Calculated properties

Q: What does r2SCAN+rVV10 with independent particles and HSE06's gap give for triclinic F6 Hg3 Sn1 (P1̄)?
A: The IPA optical dielectric constant is 4.52, the spread in the absorption edge across light polarizations is 0.27 eV, the theoretical maximum solar cell efficiency for a film 500 nm thick is 5.2 % and the absorption coefficient at 589 nm is 0.00 per μm.

Task: estimate the DFT-HSE06 result for orthorhombic O3 Rb2 Si1 (Cmcm).
Answer: computed direct gap E_g^dir 5.40 eV

Q: What does DFT-r2SCAN give for tetragonal Hf2 Nb5 Pt1 (P4/mmm)?
A: The enthalpy of formation is -0.31 eV/atom.

Task: estimate the r2SCAN+rVV10 result for monoclinic Al2 Re1 Tc1 Th2 (C2/m).
Answer: density 11.25 g/cm^3, energy relative to competing phases 42 meV per atom, atomization energy per atom 6.14 eV/atom and electronic DOS g(E_F) 0.74 per eV per atom

Q: What does DFT-HSE06 give for Rb2CuPdCl5 (P4/mmm)?
A: The total magnetic moment per atom is 0.00 μB per atom.

Q: What does r2SCAN, averaged at 300 K give for trigonal In4 Lu2 O9 (P3̄c1)?
A: The average effective mass of holes is 6.97 m_0.

Task: estimate the DFT-r2SCAN result for hexagonal Ni1 Si1 Y1 (P6̄m2).
Answer: enthalpy of formation -0.81 eV/atom

Q: What does rev-vdW-DF2 give for tetragonal Cl2 O1 Pd2 (I4₁/amd)?
A: The total magnetic moment per atom is 0.00 μB per atom.

Q: What does DFT-r2SCAN give for cubic Cu4 S1 Se3 (P4̄3m)?
A: The min. plasma freq. over all directions is 4.90 eV, the ħω_p (largest principal component) is 4.90 eV, the rms Fermi velocity is 4.73 10⁵ m/s, the ρλ figure of merit is 10.8 10⁻¹⁶ Ω m², the ρλ along the best axis is 10.8 10⁻¹⁶ Ω m² and the resistivity times electron mean free path along the axis where the product is largest is 10.8 10⁻¹⁶ Ω m².

Q: What does r2SCAN+rVV10 give for monoclinic O13 S4 Sr1 (C2/c)?
A: The volume is 14.3 A^3/atom.

Task: estimate the DFT-r2SCAN result for trigonal F6 K2 Pb1 (P31c) (remark: without LO-TO splitting).
Answer: maximum zone-center phonon frequency (no LO-TO splitting) 505 cm^-1

Task: estimate the vdW-DF3-opt2 result for orthorhombic Br2 Ir1 O1 (Immm).
Answer: computed bandgap 0.00 eV